Calculated properties

LAK with a full core hole on r²SCAN geometries predicts that an O atom (neighbours Ga at 1.87 Å (which has 4 O), Ga at 1.88 Å (5 O), Ga at 1.89 Å (4 O); 2.45 Å from the defect) at an O vacancy (charge 0; the missing O was bonded to 2 Ga and 1 Zn; nearest metals Ga at 1.3 Å, Zn at 1.8 Å, Ga at 2.4 Å, Ga at 2.9 Å and Zn at 3.5 Å) in amorphous oxide of Ga and Zn in the atomic ratio 5:1 (remark: such values missed their lab check; a learned potential made the glass) has an oxygen K-edge absorption threshold shift ΔE relative to the same atom in the absence of the defect of -0.38 eV and an O K-edge absorption centroid shift relative to the same atom without the defect of -0.19 eV.
DFT-r2SCAN predicts that an ordered alloy with As on 1 of 16 Ge sites in Ge (Fd-3m) (Ge$_{15}$As (F-43m), uncharged cell, pure shear stress on (111) along [11-2], other stresses zero) has a shear stress based on instantaneous area at a shear strain γ of 1.4% of 0.38 GPa, a shear stress based on instantaneous area at a shear strain γ of 3.5% of 0.88 GPa, a shear stress based on instantaneous area at a shear strain γ of 7% of 1.65 GPa, a shear stress based on instantaneous area at a shear strain γ of 10.5% of 2.44 GPa, a shear stress based on instantaneous area at a shear strain γ of 14% of 3.21 GPa and a shear stress based on instantaneous area at a shear strain γ of 17.5% of 3.96 GPa.
r²SCAN on HSE06 geometries gives a $\mathrm{Y_{Hf}}$-$\mathrm{Y_{Hf}}$ pair in HfSiO$_{4}$ (I4$_{1}$/amd) (charge 0, spin 1, about C2h symmetry, nucleus: O with 1 Si at 1.61 Å, 1 Y at 2.20 Å and 1 Hf at 2.23 Å, 2.91 Å from the atom with the most spin, mean of 4 alike) a spin density integrated over the atom's Voronoi cell of 0.045 electrons.
ωB97X-D3(BJ) predicts that the transition state of the gas-phase protolysis IrF5I + HI → IrF4I2 + HF (quartet path, step 1 of 2) has a scissile Ir–F bond distance of 2.07 Å, an Ir-F MBO (bond broken on reaction) of 0.33, a scissile H–I bond distance of 1.61 Å, a H-I MBO (bond broken on reaction) of 0.95, an Ir-I internuclear distance for the bond formed in going from reactants to products of 3.63 Å and a Mayer bond order (MBO) of the Ir–I bond created during the reaction of 0.00.